Computed values

According to r2SCAN+rVV10//rev-vdW-DF2, the reaction ZrI4* + SiH3* → ZrI3* + SiH3I* on Si-terminated ZrSi2(021) (axes c < a < b) (remark: this method puts whole depositions too far uphill) has a reaction energy (each species adsorbed separately) of 1.06 eV.
According to r2SCAN+rVV10//rev-vdW-DF2, the reaction Ni(iPr-dad)2(g) + 2 SiH3Cl(g) → NiSi(s) + 10/3 CH3CHCH2(g) + SiCl2(g) + 2 CH3CN(g) + 2 HCN(g) + 5 H2(g) (iPr-dad: 1,4-diisopropyl-1,4-diazabutadiene) (remark: this method missed its lab check, putting depositions too far uphill) has an electronic reaction energy of 8.03 eV, a reaction free energy with each gas at 1 bar (200 °C) of -0.89 eV, a reaction free energy with each gas at 1 bar (300 °C) of -2.51 eV and a reaction free energy with each gas at 1 bar (400 °C) of -4.13 eV.
According to ωB97M-V//ωB97X-D3(BJ), the gas-phase electron-impact dissociative ionization VBr3 + e⁻ → Br⁺ + VBr2 + 2e⁻ (remark: not checked against measurements) has a thermochemical threshold energy at 0 K of 14.35 eV.
According to HISS, a Ge dangling bond (backed by two Si and one Ge) near the interface of SiO2 on relaxed Si0.5Ge0.5(001) (1.4 Å into the Si0.5Ge0.5 from interface 1, Fermi level at the VBM of Si0.5Ge0.5, against H2 molecules) (remark: one site in one model; not checked against measurements) has a formation energy from the H-passivated site (charge +1) of 0.74 eV, a formation energy from the H-passivated site (charge 0) of 0.88 eV and a formation energy from the H-passivated site (charge -1) of 1.77 eV.
According to r²SCAN, an O atom (neighbours Ga at 1.76 Å (which has 4 O), Ga at 1.79 Å (4 O)) in reduced-density amorphous InGaZnO4 (ρ = 5.53 g cm⁻³) (non-defective cell, melt-quench realization 5) (remark: not checked against measurements; a learned potential made the glass) has an initial-state O 1s binding-energy shift (relative to its element's mean in the defect-free film) of -0.94 eV.
According to HSE06+rVV10 on r2SCAN+rVV10 geometries, one Na atom on free-standing monolayer 1T-ZrS2 with two S vacancies, one in each face and as close as they can be (where it lands, in a periodic sheet of 46 atoms) (remark: the spin state depends on the k-mesh) has a highest filled level relative to the vacuum (on the atom's side) of -5.25 eV and a lowest empty level relative to the vacuum (on the atom's side) of -4.88 eV.
According to HSE06 on r2SCAN geometries, a Ga atom (bonded to 4 O; 3.52 Å from the defect) at an O vacancy (charge 0; the missing O was bonded to 1 In and 3 Zn; nearest metals In at 1.7 Å, Zn at 2.0 Å, Zn at 2.3 Å, Zn at 2.5 Å and Zn at 3.4 Å) in amorphous indium gallium zinc oxide with an atomic ratio of In:Ga:Zn = 3:1:2 (remark: such values missed their lab check; a learned potential made the glass; it may ionize in a larger cell) has a quadrupole coupling C_Q of ⁷¹Ga of 15.0 MHz.
At the HSE06 on r2SCAN geometries level, a Ga atom (bonded to 4 O at 1.81 to 1.89 Å) in amorphous indium gallium oxide with an atomic In:Ga ratio of 2:1 (non-defective cell, melt-quench realization 2) (remark: such values missed their lab check; a learned potential made the glass) shows a quadrupole coupling C_Q of ⁷¹Ga of -17.0 MHz.
According to r2SCAN+rVV10, the reaction (O)2Hf(C5H5)(NMe2)* + H2O → (O)2Hf(C5H5)(OH)* + HNMe2 (co-reactant's ligand exchange; following O-H* + HfCp(NMe2)3 → O-Hf(C5H5)(NMe2)2* + HNMe2 and then O-H* + O-Hf(C5H5)(NMe2)2* → (O)2Hf(C5H5)(NMe2)* + HNMe2; the grafted Hf is bonded to three O of the surface) on hydroxylated monoclinic HfO2(-111) with 2.3 terminal and 2.3 bridging OH/nm² (A = 1.31 nm² per surface cell) has a zero-point correction to the activation barrier (from the adsorbed state) of -0.05 eV, a zero-point correction to the transition-state energy (relative to the separated reactants) of 0.07 eV, a zero-point correction to the adsorption energy before reaction of 0.12 eV and a zero-point correction to the reaction energy (from the separated reactants to the separated products) of 0.05 eV.
According to transition-state theory on optB88-vdW//r2SCAN+rVV10, the reaction HfCpCl3 → Hf(C5H5)Cl2* + Cl* (HfCpCl3 = trichloro(cyclopentadienyl)hafnium) at a full inhibitor layer of aniline (bound by aniline → C6H6N* + ½ H2; 5.4 per nm²), less one molecule per cell, on clean (111) surface of copper (1.48 nm² periodic slab, gas held at 10 Pa) (remark: not checked against measurements; with estimated vibrations) has a Arrhenius activation energy of the reaction from the adsorbed state (250 °C) of 2.11 eV, a log10 of the rate constant of the reaction from the adsorbed state in s⁻¹ (250 °C) of -7.7, a log10 of the reverse rate constant in s⁻¹ (250 °C) of -0.7 and a log10 of the forward rate per site in s⁻¹, ignoring the reverse reaction (250 °C) of -15.4.
According to scalar-relativistic r2SCAN, a neutral Be atom interacting with a neutral Ba atom in vacuum (most stable electronic state found) has a highest occupied orbital energy (0.125 Å apart) of -1.67 eV, a highest occupied orbital energy (0.15 Å apart) of -2.56 eV, a highest occupied orbital energy (0.2 Å apart) of -1.21 eV, a highest occupied orbital energy (0.25 Å apart) of -1.45 eV, a highest occupied orbital energy (0.3 Å apart) of -2.65 eV and a highest occupied orbital energy (0.35 Å apart) of -2.42 eV.
According to transition-state theory on optB88-vdW//r2SCAN+rVV10, the reaction [C2H3O2]* + Mo(NMe2)4 → NMe2* + [C2H3O2]Mo(NMe2)3 (Mo(NMe2)4 = tetrakis(dimethylamido)molybdenum) at a full inhibitor layer of acetic acid (bound by AcOH + OH* → C2H3O2* + H2O; 3.4 per nm²) on amorphous SiO2 with 4.1 OH per nm² (1.45 nm² cell, gas at 10 Pa) (remark: not checked against measurements; an unconfirmed saddle; one patch of a glass that a learned potential made; the slab has a lower form; with estimated vibrations) has a Arrhenius activation energy of the reaction from the adsorbed state (250 °C) of 0.64 eV, a log10 of the rate constant of the reaction from the adsorbed state in s⁻¹ (250 °C) of 6.9, a log10 of the reverse rate constant in s⁻¹ (250 °C) of 4.8 and a log10 of the reaction probability per collision (250 °C) of -6.3.